DFT results

HfSn2O6 (Pbcn) | r2SCAN+rVV10 | volumetric mass density: 7.92 g/cc | energy of cohesion: 5.98 eV/atom
LiZn4AuSi4F30 (P1) | HSE06 hybrid DFT | calculated E_gap with SO coupling: 3.64 eV
Ba2BeIn2Se6 (Cc) | r2SCAN+rVV10 | E_f: -1.29 eV/atom
WMoNi2P4 (P-6m2) | r2SCAN meta-GGA | rigidity modulus: 101 GPa | Young's modulus of elasticity: 259 GPa